Calculated properties

- CmSi2 in I4_1/amd: r²SCAN calculated band gap with spin-orbit coupling 0.00 eV
- In2Au8Cu in Immm: r²SCAN plasma frequency 7.16 eV, rms Fermi velocity 10.7 ×10⁵ m/s, resistivity times mean free path 10.6 ×10⁻¹⁶ Ω m², lowest plasma frequency 6.76 eV, highest plasma frequency 7.57 eV, resistivity times mean free path along best axis 10.0 ×10⁻¹⁶ Ω m²